Calculated properties

We ran PET-OMAD-S (machine-learned potential) on Sr4AgAu3P2Sb2 in #44 and found that its incompressibility is 58 GPa.

We ran PET-OMAD-S (machine-learned potential) on ZnSnAsSb in #24 and found that its incompressibility is 51 GPa.

When half-Heusler NaCdAs is calculated with SOGGA, the incompressibility is 46 GPa.

We ran PET-OMat-S (machine-learned potential) on ordered Zn0.25Cd0.75Se0.5Te0.5 in #35 and found that its incompressibility is 41 GPa.

When YRuPO in P4/nmm is calculated with SevenNet-l3i5 (machine-learned potential), the incompressibility is 123 GPa.

We ran PET-OMAD-S (machine-learned potential) on Ag2In2SeTe3 in C2 and found that its incompressibility is 43 GPa.

We ran HSE06 hybrid DFT on Ca2NiAuN (calcium nickel gold nitride) in #123 and found that its incompressibility is 79 GPa.

We ran DFT (PBEsol) on MgBeSi2P4 in I-4 and found that its incompressibility is 86 GPa.

We ran PET-OMat-S (machine-learned potential) on ZrNbNiSi3 (zirconium niobium nickel silicide) in #38 and found that its incompressibility is 136 GPa.

We ran GFN1-xTB (tight binding) on ordered Ga0.5Al0.5As0.5P0.25Sb0.25 in #3 and found that its incompressibility is 64 GPa.

When Na2HgSnSe2S2 in #5 is calculated with r2SCAN meta-GGA, the incompressibility is 27 GPa.

We ran DFT (PBEsol) on ordered Sr0.75Ca0.25AuP in #12 and found that its incompressibility is 73 GPa.

We ran r2SCAN meta-GGA on V6PtSi (vanadium platinum silicide) in #200 and found that its incompressibility is 223 GPa.

We ran DFT (PBEsol) on the Mo-Pt-Ni compound Mo2PtNi in #47 and found that its incompressibility is 281 GPa.

When the W-Ru-Co-Pd compound WRuCoPd in #47 is calculated with PET-OMat-S (machine-learned potential), the incompressibility is 243 GPa.

When ordered LiMg0.5Zn0.5H3 in #146 is calculated with HSE06 hybrid DFT, the incompressibility is 45 GPa.

When the Sc-Ir-Pd compound Sc2IrPd in #123 is calculated with MACE-MPA-0 (machine-learned potential), the incompressibility is 131 GPa.

We ran SevenNet-0 (machine-learned potential) on CsK2LaI6 in R3 and found that its incompressibility is 7 GPa.

We ran DFT (PBEsol) on ordered TaW0.5Mo1.5 in #38 and found that its incompressibility is 263 GPa.

When HfSiO4 in #141 is calculated with DFT (PBEsol), the incompressibility is 235 GPa.

We ran PET-OMat-S+D3(BJ) (machine-learned potential) on ordered HgS0.4Se0.4Te0.2 in #160 and found that its incompressibility is 47 GPa.

When Cs2CaClI3 in #71 is calculated with MACE-MPA-0 (machine-learned potential), the incompressibility is 14 GPa.

When the Mg-Zr compound MgZr3 in #187 is calculated with DFT (PBEsol), the incompressibility is 77 GPa.

We ran PET-OMAD-S (machine-learned potential) on ordered GeS0.8Se0.2 in #166 and found that its incompressibility is 70 GPa.